With PBEsol+DMFT, we obtain for IrCu2Ni (I4/mmm) (-2.4% biaxial strain in the (100) plane) a largest local d moment surviving at long times in the paramagnet of 0.264 μB, a largest instantaneous d-shell moment m_inst of 1.023 μB and a mass enhancement m*/m of 1.317.

Calculations on Sn2InNi2 (P3m1, #156) with PBEsol yield a V/N of 17.8 Å3/atom.

With AM05, we obtain for GaV2B (P6_3/mmc, #194) a ΔE_f of -0.39 eV/atom.

Calculations on AlMo4GeC2 (P-6m2, #187) with LDA yield a density of states within about 0.2 eV of the Fermi energy of 0.569 states/eV per atom.

Calculations on ordered Mg0.5Zn0.5PbTe2 (I-4, #82) with PET-OMat-S (machine-learned potential) (remark: without LO-TO splitting) yield a highest phonon wavenumber at q = 0 (without LO–TO splitting) of 223 cm⁻¹.

Calculations on NbTi3C2N2 (R3m, #160) (-1.5% uniaxial strain along [11-20]) with PET-OMat-S (machine-learned potential) yield an energy relative to the unstrained structure of 2.696 meV/atom and a stress along the uniaxial loading direction (positive for tension) of -5.692 GPa.

With MACE-MPA-0 (machine-learned potential), we obtain for W2MoRh (R-3m) (remark: without LO-TO splitting) a highest phonon wavenumber at q = 0 (without LO–TO splitting) of 151 cm⁻¹.

With PBEsol, we obtain for ordered LiSrAs0.75P0.25 (Pm, #6) (at 2 GPa) a computed smallest valence-to-conduction band gap at the same k-point of 0.916 eV.